r2SCAN+rVV10 gives Sr3HfO5 (P4/mbm) a crystallographic density D<sub>x</sub> of 6.14 g/cm3, an energy above the convex hull of competing phases of 50 meV atom⁻¹ and a cohesion energy of 6.34 eV/atom.
r2SCAN+rVV10 gives Na<sub>3</sub>TeF (Pm-3m, No. 221) a crystallographic density D<sub>x</sub> of 3.58 g/cm3, an energy above the convex hull of competing phases of -13 meV atom⁻¹ and a cohesion energy of 3.23 eV/atom.
r2SCAN+rVV10 gives Hg2CdZnS4 (I-42m) a crystallographic density D<sub>x</sub> of 6.19 g/cm3, an energy above the convex hull of competing phases of 29 meV atom⁻¹ and a cohesion energy of 2.62 eV/atom.
r²SCAN gives CoCu<sub>21</sub>Ge<sub>3</sub> (Cmcm, No. 63) a crystallographic density D<sub>x</sub> of 9.05 g/cm3, an energy above the convex hull of competing phases of 35 meV atom⁻¹, a cohesion energy of 3.90 eV/atom and a total density of states (TDOS) at E<sub>F</sub> of 0.31 per eV per atom.
r²SCAN predicts that Ac<sub>2</sub>CdAs<sub>4</sub> (P2<sub>1</sub>, No. 4) has a crystallographic density D<sub>x</sub> of 7.35 g/cm3, a cohesion energy of 3.85 eV/atom and a total density of states (TDOS) at E<sub>F</sub> of 0.065 per eV per atom.
r2SCAN+rVV10 gives TiSi(P<sub>2</sub>O<sub>7</sub>)<sub>2</sub> (P-3, No. 147) a crystallographic density D<sub>x</sub> of 2.88 g/cm3, an energy above the convex hull of competing phases of 27 meV atom⁻¹ and a cohesion energy of 5.78 eV/atom.
As measured, MgAl2O4 (Fd-3m) has a cohesive energy of 6.101 eV per atom. As measured, MgAl2O4 (spinel, Fd-3m) has a density of 3.58 g/cm³ (transparent ceramic). r²SCAN gives MgAl<sub>2</sub>O<sub>4</sub> (P3m1, No. 156) a crystallographic density D<sub>x</sub> of 3.57 g/cm3, an energy above the convex hull of competing phases of 24 meV atom⁻¹ and a cohesion energy of 6.12 eV/atom.
Experimentally, SiC (6H, P63mc) has a density of 3210 kg/m³ (300 K). Experimentally, SiC (phase not stated) has a cohesive energy of 6.34 eV per atom. r²SCAN predicts that SiC (Pnma, No. 62) has a crystallographic density D<sub>x</sub> of 3.20 g/cm3, an energy above the convex hull of competing phases of 28 meV atom⁻¹ and a cohesion energy of 6.41 eV/atom.